Simulation summary

## SrAgPt2Sn in I-4m2
PET-MAD-S 1.6 (machine-learned potential) results
Voigt–Reuss–Hill shear modulus: 22.46 GPa
aggregate Young's modulus Y (VRH): 62.29 GPa
elastic stiffness coefficient c11: 107.4 GPa
elastic stiffness coefficient c12: 69.48 GPa
elastic stiffness coefficient c13: 87.04 GPa
elastic stiffness coefficient c33: 149.1 GPa

## BaZrAs2 in P6_3/mmc
GGA-PBEsol results
DOS within ~0.2 eV of EF: 0.207 states/eV per atom
Voigt–Reuss–Hill shear modulus: 37.78 GPa
aggregate Young's modulus Y (VRH): 95.84 GPa
elastic stiffness coefficient c11: 98.88 GPa
elastic stiffness coefficient c12: 45.05 GPa
elastic stiffness coefficient c13: 53.05 GPa

## Cu2GaTlS4 in I-42m
r²SCAN results
formation energy per atom: -0.53 eV per atom

## delafossite copper aluminum oxide in R-3m, under biaxial strain of +3% in the (10-10) plane, other dimensions fixed
GGA-PBEsol results
calculated minimum vertical band gap: 2.440 eV

## ecandrewsite (zinc metatitanate)
rigid-ion Morse (force field) results
V/N: 10.4 Å³ per atom

## ordered Mg0.5Cd0.5Al2O4 in F-43m
PBEsol+D4 results
Voigt–Reuss–Hill shear modulus: 80.65 GPa
aggregate Young's modulus Y (VRH): 212.3 GPa
Γ-point frequency of the computational cell's topmost phonon branch: 815.3 1/cm
Hill-averaged Poisson ratio: 0.316
longitudinal wave velocity of the polycrystalline aggregate: 8.210 km/s
vt (polycrystal): 4.255 km/s

## Mo2BP in P6_3/mmc, lattice fixed to that of Ta2BP
HSE results
DOS within ~0.2 eV of EF: 0.522 states/eV per atom

## ordered Ga0.8Al0.2P0.8As0.2 in Imm2, (010) plane strained biaxially by -1.6%
GGA-PBEsol results
remark: without LO-TO splitting
highest phonon wavenumber at q = 0 (without LO–TO splitting): 456 1/cm